Calculations on the point defect O_F in C8H4F3N (P2_1/c) (site 4e at 0.44 0.51 0.36) with r2SCAN+rVV10 with HSE06 band edges yield a unpaired electrons (charge +1) of 0.00, a unpaired electrons (charge 0) of 1 and a unpaired electrons (charge -1) of 0.00.
Calculations on the point defect O_As in SnMg2SiAs4 (I-4) with r2SCAN+rVV10 with HSE06 band edges yield a unpaired electrons (charge +1) of 0.00, a unpaired electrons (charge 0) of 1 and a unpaired electrons (charge -1) of 0.00.
With r2SCAN with HSE06 band edges, we obtain for the point defect O_i in TiGa4O8 (C2/m) a unpaired electrons (charge +1) of 1, a unpaired electrons (charge 0) of 0.00 and a unpaired electrons (charge -2) of 0.00.
With r2SCAN+rVV10 with HSE06 band edges, we obtain for the point defect Ag_Cd in hexagonal cadmium telluride a unpaired electrons (charge 0) of 1 and a unpaired electrons (charge -1) of 0.00.
Calculations on the point defect Cl_S in high-temperature germanium disulfide (site 4e at 0.22 0.04 0.38) with r2SCAN+rVV10 with HSE06 band edges yield a unpaired electrons (charge +1) of 0.00, a unpaired electrons (charge 0) of 1 and a unpaired electrons (charge -1) of 0.00.
Calculations on the point defect V_In in AlInTe3 (Cc) with r2SCAN+rVV10 with HSE06 band edges yield a unpaired electrons (charge 0) of 1, a unpaired electrons (charge -1) of 0.00, a unpaired electrons (charge -2) of 1 and a unpaired electrons (charge -3) of 0.00.
With r2SCAN with HSE06 band edges, we obtain for the point defect V_Bi in SnBiSbO6 (P-31c) a unpaired electrons (charge -2) of 1 and a unpaired electrons (charge -3) of 0.00.
Calculations on the point defect Fe_Y in X1 phase yttrium orthosilicate (site 4e at 0.03 0.13 0.23) with r2SCAN with HSE06 band edges yield a unpaired electrons (charge +3) of 2, a unpaired electrons (charge +2) of 3, a unpaired electrons (charge +1) of 4, a unpaired electrons (charge 0) of 5, a unpaired electrons (charge -1) of 4 and a unpaired electrons (charge -2) of 3.
Calculations on the point defect Li_Mg in Cd3Mg2Se5 (I-4m2) with r2SCAN+rVV10 with HSE06 band edges (remark: further charges may be stable) yield a unpaired electrons (charge 0) of 1 and a unpaired electrons (charge -1) of 0.00.
Calculations on the point defect Ni_Pt in β-platinum dioxide (Pnnm) with r2SCAN with HSE06 band edges (remark: further charges may be stable) yield a unpaired electrons (charge 0) of 0.00, a unpaired electrons (charge -1) of 1 and a unpaired electrons (charge -2) of 2.
With r2SCAN with HSE06 band edges, we obtain for interstitial Cl in LiCl·H2O (Cmcm) a unpaired electrons (charge +1) of 0.00, a unpaired electrons (charge 0) of 1 and a unpaired electrons (charge -1) of 0.00.
With r2SCAN with HSE06 band edges, we obtain for the point defect S_i in In2S3 (indium sulfide) (R-3c) (remark: further charges may be stable) a unpaired electrons (charge +4) of 0.00, a unpaired electrons (charge +3) of 1, a unpaired electrons (charge +2) of 0.00 and a unpaired electrons (charge 0) of 0.00.
Calculations on the point defect Si_S in HP3-silicon disulfide with r2SCAN with HSE06 band edges (remark: further charges may be stable) yield a unpaired electrons (charge +4) of 0.00, a unpaired electrons (charge +2) of 0.00, a unpaired electrons (charge +1) of 1, a unpaired electrons (charge 0) of 0.00, a unpaired electrons (charge -1) of 1 and a unpaired electrons (charge -2) of 0.00.
With r2SCAN with HSE06 band edges, we obtain for the point defect Fe_Si in BaSiN2 (Cmce) a unpaired electrons (charge +2) of 2, a unpaired electrons (charge 0) of 4, a unpaired electrons (charge -1) of 5 and a unpaired electrons (charge -2) of 4.
Calculations on the point defect Ba_K in Al2K3As3 (P2_1/m) (site 2e at 0.95 0.25 0.58) with r2SCAN+rVV10 with HSE06 band edges (remark: further charges may be stable) yield a unpaired electrons (charge +1) of 0.00 and a unpaired electrons (charge 0) of 1.
Calculations on Se vacancy in BiRuSe (P21/c) with r2SCAN with HSE06 band edges yield a unpaired electrons (charge -1) of 1 and a unpaired electrons (charge -2) of 0.00.